Computed values

Task: estimate the DFT (r2SCAN) result for InP (F-43m) with C replacing 1.56% of the In atoms (3.1×10²⁰ cm⁻³) (periodic array of neutral dopants, at the undoped r2SCAN+rVV10 lattice, a competing form, site symmetry -43m) (remark: not checked against measurements).
Answer: total-energy difference from the preferred dopant configuration with site point group 3m 0.21 eV, interatomic distance from C averaged over its first nearest neighbors (1NN) 2.022 Å and distance of C from the ideal lattice position 0.00 Å